Computed values

According to DFT (r2SCAN), the neutral fluorine interstitial in bct carbon [I4/mmm] (32-atom supercell, referenced to the pure elements) (remark: doubtful: it includes the strain energy of another functional's geometry) has an E_f of 8.23 eV.
According to MACE-MPA-0 (machine-learned potential), a neutral Ga vacancy (next to 3 As and 1 P) in In2Ga2PAs3 [R3m] (32-atom cell, from the pure elements) has an E_f of 2.52 eV.